## gas-phase oxidative-addition pathway from Ir(CH2CHCH2)(CO)2 + H2 to IrH2(CH2CHCH2)(CO)2
r²SCAN-D4 on a saddle from the learned potential OrbMol-v2 results
remark: not checked against measurements; DFT didn't confirm this saddle
transition-state energy without ZPE or thermal corrections vs. the free reactants (singlet route, step 2 of 2): 21.0 kJ mol⁻¹

## gas-phase oxidative-addition pathway from Pt(CH3)2 + CH4 to PtH(CH3)3
PBE0-D3(BJ) on a saddle from the learned potential OrbMol-v2 results
remark: not checked against measurements; DFT didn't confirm this saddle
relative electronic energy ΔE of the singlet TS (separated reactants as zero): 60.8 kJ mol⁻¹